Simulation summary

O_i near the SiO₂/Si(001) interface, biaxially compressed by 1.5%, 1.8 Å into the amorphous SiO2 from interface 1, bonded to 2 Si at charge -1, bonded to 2 Si at charge -2 by HISS (remark: one site in one model; shallow levels aren't counted; its rebonding leaves an atom further out short of a bond; the defect moves or rebonds away from this site; a lower state of another sort isn't counted) -> stable charge across the gap of Si -1 e
4H-decorated Si vacancy near the Si₄O₅N₂/Si(001) interface, 3.4 Å into the Si from interface 1 by r²SCAN (remark: one site in one model; shallow levels aren't counted) -> stable charge across the gap of Si 0.00 e
Si dangling bond (backed by two Si and one O) with Sb in place of the Si near the interface of HfO2/SiO2 on Si(001), 0.5 Å into the Si from interface 4, the lower (001) face of Si against SiO2 by HSE06 (remark: one site in one model; shallow levels aren't counted) -> stable charge across the gap of Si 0.00 e
interstitial O near the interface of HfO2 on Si(001), 6.5 Å into the amorphous HfO2 from interface 1, the upper (001) face of Si against HfO2, bonded to 3 Hf + 1 O at charge 0, bonded to 3 Hf at charge -2 by TASK (remark: one site in one model; shallow levels aren't counted; includes a wider rearrangement of the stack; its depth differs with its charge) -> stable charge across the gap of Si -2 e